First-principles data

ωB97M-V/SMD//B3LYP-D4 gives the fourth transition state in the aqueous cleavage of the Si-N bond of SiH(NH2)2-NHSiH3 (a cluster model of hydrogen-rich nitride or polysilazane) by H3PO4 (3 further explicit waters, etchant at 1 mol/L, associative path; at this point: H transfer) a Wiberg bond order (WBO) of the silicon–nitrogen bond to the leaving group of 0.57, a central Si atomic charge (IAO) of 1.49 e and an IAO partial charge of the leaving nitrogen atom of -1.10 e.
ωB97M(2)//PBE0-D3(BJ) gives the gas-phase reaction GaCl2(NCO) → GaCl2 + NCO (remark: not checked against measurements) a bond dissociation enthalpy (BDE) at 298 K of 407.7 kJ/mol.